{"formula": "Pb3SnSe2S2", "sg": "C2/m", "xc": "PET-OMat-S (machine-learned potential)", "polycrystalline shear modulus in the Voigt-Reuss-Hill approximation [GPa]": 23.99, "aggregate Young's modulus Y (VRH) [GPa]": 61.73, "ω_max(Γ) of the simulation cell [1/cm]": 188.4, "Pb₃SnS₄–Pb₃SnSe₄ mixing energy (C2/m endmembers as reference) [meV atom⁻¹]": 7.931, "Hill-averaged Poisson ratio": 0.287, "speed of sound (longitudinal, polycrystalline) [km s⁻¹]": 3.352}
{"formula": "Zr₂N₂Se", "sg": "P6₃/mmc, No. 194", "xc": "HISS", "computed energy band gap [eV]": 1.55}